Computed values

orthorhombic RbCuZnSe2 in Cmme, no. 67 by PBEsol => Θ_D (elastic) 160.3 K
tetragonal Fe6TlGe in P4/mmm, no. 123 by MACE-MPA-0 (machine-learned potential) => Voigt–Reuss–Hill shear modulus 49.78 GPa, modulus of elasticity (Hill average) 134.1 GPa, stiffness matrix element C11 191.4 GPa, stiffness matrix element C12 119.5 GPa, stiffness matrix element C13 135.5 GPa, stiffness matrix element C33 155.7 GPa
Hf2Si2SeS in P4mm, on the lattice of Hf2Ge2SeS by PET-OMAD-S (machine-learned potential) => wavenumber of the lowest-lying optical phonon at the Brillouin zone centre (negative if imaginary) 89.79 cm^-1
In2GeSTe2 in P3m1 by LDA => formation energy per atom -0.27 eV/atom
cubic YAlF6 in Fm-3m, no. 225, (001)-plane biaxial strain: +1.5% by BLYP => atomic volume 16.9 Å³/atom
La2InCu in Fm-3m by BEEF-vdW => calculated energy band gap 0.00 eV
trigonal Sr3SSe2 in P-3m1, no. 164 by HSE06 => calculated energy band gap 3.14 eV
tetragonal ordered AuBr0.5I0.5 in P42cm, no. 101 by LDA => directionally averaged hole effective mass (harmonic mean) 0.546 m₀